First-principles data

HfZr₂As₃ (space group Immm, no. 71)
functional: r2SCAN
unscreened Drude plasma frequency ħω_p: 5.64 eV
minimum Drude plasma frequency over polarization directions: 5.06 eV
position of the lowest plasmon resonance: 18.92 eV
fraction of incident sunlight absorbed by an opaque specimen: 44 %
fraction of daylight transmitted by a 10-nm-thick film: 39 %
bandwidth of hyperbolic dispersion: 0.00 eV

Ti₂TaAuC (space group P4/mmm, no. 123)
functional: r2SCAN
average Bader charge of Ti: 1.49 e
average Bader charge of Ta: 1.37 e
average Bader charge of Au: -2.11 e
average Bader charge of C: -2.24 e

Hf2Zr2C3 (space group C2/m)
functional: r2SCAN
D(EF) with spin-orbit interaction: 0.30 per eV per atom
atomization energy per atom with SOC: 7.53 eV/atom

NaLi₂TiCl₆ (space group P1, no. 1)
functional: r2SCAN+U
energy above hull (E_hull): 11 meV atom⁻¹
density: 2.32 g/cm³

RaAg₂GeSe₄ (space group I222, no. 23)
functional: r2SCAN+rVV10
hole eff. mass (b direction): 0.33 m0
hole eff. mass (a direction): 0.37 m0
c-axis hole mass mh,c: 0.57 m0

hcp lead
functional: r2SCAN
DOS at EF: 0.52 per eV per atom

RbNaTcBr6 (space group P-31c)
functional: r2SCAN+rVV10
absolute value of the nuclear quadrupole coupling constant of sodium: 0.793 MHz
maximum sodium nuclear quadrupole resonance (NQR) frequency: 0.396 MHz
main component Vzz of the EFG tensor at Tc: -0.29 ×10²¹ V/m²
asymmetry parameter η of the Tc EFG tensor: 0.02
absolute value of the nuclear quadrupole coupling constant of technetium: 0.897 MHz
maximum technetium nuclear quadrupole resonance (NQR) frequency: 0.150 MHz

CaHfZnSb3 (space group P21/m)
functional: r2SCAN+rVV10
average interband dielectric loss factor ε″ over the 800–2500 nm band: 14

MgRhF₆ (space group R-3, no. 148)
functional: HSE06
calculated direct band gap: 2.32 eV

Rb₂Te₃ (space group Immm, no. 71)
functional: r2SCAN+rVV10
smallest tellurium–tellurium separation d_min: 3.07 Å
Rb–Te nearest-neighbor distance: 3.73 Å

DyCo(CN)6 (space group P63/mmc)
functional: r2SCAN
occupation n_2p per N atom: 3.6
DOS-weighted average of E − E_VBM over occupied N 2p states: -2.28 eV

LuSc2Pd4Si4 (space group Immm)
functional: r2SCAN
occupation n_5d per Lu atom: 2.2
mean energy of the filled lutetium 5d states measured from the Fermi level: -2.90 eV
occupation n_4f per Lu atom: 14
mean energy of the filled lutetium 4f states measured from the Fermi level: -5.32 eV
occupation n_3d per Sc atom: 1.9
mean energy of the filled scandium 3d states measured from the Fermi level: -2.36 eV

TlPdIO₆ (space group P312, no. 149)
functional: HSE06
calculated direct band gap: 2.68 eV
calculated energy gap including spin-orbit interaction: 2.20 eV
calculated direct band gap with SOC: 2.64 eV

Ni3Ir13 (space group Amm2)
functional: r2SCAN
Ni 3d projected DOS at the Fermi level (states/eV per Ni atom): 1.29
Ir 5d projected DOS at the Fermi level (states/eV per Ir atom): 0.98

YHf₄S₈ (space group R-3m, no. 166)
functional: r2SCAN
enthalpy of formation: -1.91 eV/atom

Am6ReO12 (space group R-3)
functional: r2SCAN
plasma energy: 0.60 eV
Fermi-surface rms average of vF: 0.73 ×10⁵ m/s
ρ0 × λ: 113 ×10⁻¹⁶ Ω m²
minimum unscreened plasma frequency: 0.53 eV
Drude plasma energy (maximum over directions): 0.72 eV
ρλ along the most favorable axis: 87.1 ×10⁻¹⁶ Ω m²